DFT results

formula, system, theory, remark, quadrupole coupling C_Q of ¹⁷O [MHz]
underdense amorphous InGaZnO4 of density 5.53 g/cm³, "O atom (bonded to 1 In and 2 Ga; 3.82 Å from the defect) at an O vacancy holding two H (charge 0; as two H on metals; the missing O was bonded to 1 Ga and 2 Zn; nearest metals Zn at 1.7 Å, Ga at 2.2 Å, Zn at 2.6 Å, Zn at 3.3 Å and Ga at 3.7 Å)", HSE06 on r²SCAN geometries, such values missed their lab check; a learned potential made the glass; includes a lasting rearrangement of the glass, 5.34